α-germanium nitride was studied in DFT-PBE (remark: doubtful), where its directionally averaged hole effective mass (harmonic mean) equals 1.401 m_0. HgSeWO6 (space group P-42_1m) was studied in rev-vdW-DF2, where its directionally averaged hole effective mass (harmonic mean) equals 1.689 m_0. Pb3HfF10 (space group Pmmm) was studied in DFT-PBE (remark: doubtful), where its directionally averaged hole effective mass (harmonic mean) equals 1.918 m_0. MgPb4Se3Te2 (space group Cm) ([100], [010] shear strain component = +0.75%) was studied in DFT-PBE, where its directionally averaged hole effective mass (harmonic mean) equals 0.204 m_0, its strain energy E_s equals 0.069 meV per atom and its shearing stress (τ) equals 0.099 GPa. Sr2ZrTiO6 (space group Fm-3m) ((111) in-plane biaxial strain of -1%) was studied in DFT-PBEsol (remark: doubtful), where its directionally averaged hole effective mass (harmonic mean) equals 1.210 m_0. Within DFT (LDA), YSc2Al3N6 (space group C2/m) ((001) in-plane biaxial strain of +1%) is found to have a directionally averaged hole effective mass (harmonic mean) of 0.467 m_0. Within WC, Cu2PbGeS4 (space group I-4) ((001) in-plane biaxial strain of -1.2%) is found to have a directionally averaged hole effective mass (harmonic mean) of 0.802 m_0. HfZrO4 (space group Pc) (+2.4% uniaxial strain along [010]) was studied in SCAN, where its directionally averaged hole effective mass (harmonic mean) equals 2.215 m_0. Within DFT-PBEsol, Zn3STe2 (space group C222) is found to have a directionally averaged hole effective mass (harmonic mean) of 0.227 m_0. Within DFT-PBE, Ga2Al5BN8 (space group P3m1) (on the lattice of In2Al5BN8) is found to have a directionally averaged hole effective mass (harmonic mean) of 0.680 m_0. Within DFT (LDA), Ba2H3NO6 (space group P-62m) (using the Sr2H3NO6 cell parameters) is found to have a directionally averaged hole effective mass (harmonic mean) of 1.073 m_0. Within DFT-PBEsol, Ca2TiSnO6 (space group P4mm) (remark: doubtful) is found to have a directionally averaged hole effective mass (harmonic mean) of 1.562 m_0.